According to optB86b-vdW on r²SCAN geometries, In_Pd in Pd2Si (palladium silicide) (P-62m, No. 189) (lowest-energy inequivalent site) (remark: not checked against measurements) has a dissolution energy of In with elemental bulk In and Pd as reference states of 1.26 eV. According to PBEsol on r²SCAN geometries, Ge_C in MoC (molybdenum carbide) (P-6m2, No. 187) (remark: not checked against measurements) has a Ge impurity formation energy, referenced to bulk Ge and diamond of 3.77 eV.